Ba₄Sb₂O (I4mm), temperature: 500
functional: r2SCAN+rVV10
c-axis phonon thermal conductivity κph at T = 500 K (Boltzmann transport equation, r²SCAN meta-GGA): 0.66 W/mK

Zn2GeSiP4 (I-4), temperature: 500
functional: DFT-r2SCAN
c-axis phonon thermal conductivity κph at T = 500 K (Boltzmann transport equation, r²SCAN meta-GGA): 16.36 W/mK